Q: What does DFT-PBE give for BaSrHfPbO6 [Pmm2, no. 25]?
A: The ΔH_f is -2.46 eV per atom.

Task: estimate the PET-MAD-S 1.6 (machine-learned potential) result for Re [P63/mmc] (+3% uniaxial strain along [0001]).
Answer: volume 15.0 A^3/atom

Task: estimate the DFT-PBE result for MgSiN2 [R3m, no. 160] (-1.5% biaxial strain parallel to (0001)).
Answer: strain perpendicular to the (0001) plane 0.494 %

Task: estimate the optB88-vdW result for SnO [Fm-3m].
Answer: bulk modulus B_0 89 GPa
Measurements on SnO (P4/nmm) find a bulk modulus of 35 GPa.

Q: What does WC give for ScInAl2O6 [R3, no. 146] (-1.5% axial strain in the [0001] direction)?
A: The computed smallest direct gap is 3.205 eV.

Task: estimate the DFT-PBE result for AlGe2TaO6 [P4/mmm, no. 123] (remark: doubtful: it includes the strain energy of another functional's geometry).
Answer: ΔH_f -1.98 eV per atom

Q: What does DFT-PBEsol give for LaNi4Zn [P-6m2, no. 187]?
A: The computed band gap is 0.00 eV.

Task: estimate the DFT-PBEsol result for MoNi2Sn [Fm-3m, no. 225] (+1.5% biaxial strain parallel to (001)).
Answer: ρ 9.963 g/cm³, ⟨d_NN⟩ 2.621 Å, shortest bond length from Ni to its first coordination sphere 2.621 Å, maximum distance from Ni to its first-shell neighbors 2.621 Å and strain perpendicular to the (001) plane -3.075 %